[r2SCAN+rVV10] CdPbO2 (space group P4mm): orientationally averaged effective hole mass (harmonic average) = 0.977 m0
[rSCAN] GaTe (space group #160), 2D form, 1-layer: orientationally averaged effective hole mass (harmonic average) = 1.990 m0
[DFT (r2SCAN)] Mg₃O₈SiSnZn (space group #160) (remark: doubtful: two programs disagree under PBEsol): orientationally averaged effective hole mass (harmonic average) = 1.922 m0
[RPBE] AlGaS₃ (space group #12) (remark: doubtful): orientationally averaged effective hole mass (harmonic average) = 0.484 m0
[PBE+D3(BJ)] GeAs2-type P₂Si, 2D form, 2L: orientationally averaged effective hole mass (harmonic average) = 1.051 m0
[DFT (PBEsol)] Y2ScInN4 (space group P4mm): orientationally averaged effective hole mass (harmonic average) = 0.368 m0, modulus of rigidity (Hill average) = 106.9 GPa, E_VRH = 266.4 GPa, C11 = 336.0 GPa, C12 = 74.55 GPa
[rVV10] Ge3ZnO4 (space group Pmm2): orientationally averaged effective hole mass (harmonic average) = 0.833 m0
[PBE+D3(BJ)] In₂SSe (space group #156), 2D form, 4L: orientationally averaged effective hole mass (harmonic average) = 2.263 m0
[DFT (PBE)] Al₂As₅GaIn₂ (space group #8): orientationally averaged effective hole mass (harmonic average) = 0.079 m0
[mBJ] GeIn₂O₇Si (space group #8) (remark: doubtful): orientationally averaged effective hole mass (harmonic average) = 2.721 m0
[DFT (PBEsol)] Hf₂O₈SiSn (space group #6): orientationally averaged effective hole mass (harmonic average) = 1.849 m0, ω_max(Γ) of the simulation cell = 863.3 cm⁻¹
[PBE+D3(BJ)] Be₄SeTe₃ (space group #215): orientationally averaged effective hole mass (harmonic average) = 0.291 m0
[PBE+D3(BJ)] GeMg₂O₆Sn (space group #8) (remark: doubtful): orientationally averaged effective hole mass (harmonic average) = 4.375 m0
[DFT (PBEsol)] Ba₃Cl₈Sr (space group #221): orientationally averaged effective hole mass (harmonic average) = 1.110 m0, modulus of rigidity (Hill average) = 13.42 GPa, E_VRH = 35.65 GPa, ω_max(Γ) of the simulation cell = 196.7 cm⁻¹, alloy formation enthalpy from the Fm3̄m parent compounds SrCl₂ and BaCl₂ = 4.812 meV/atom, νH = 0.329
[rVV10] AsBiS₆Sb₂ (space group #8) (remark: doubtful): orientationally averaged effective hole mass (harmonic average) = 1.600 m0
[DFT (PBEsol)] Al₂AsSb (space group #156) (remark: doubtful: the gap is so narrow that the bands may be inverted): orientationally averaged effective hole mass (harmonic average) = 0.220 m0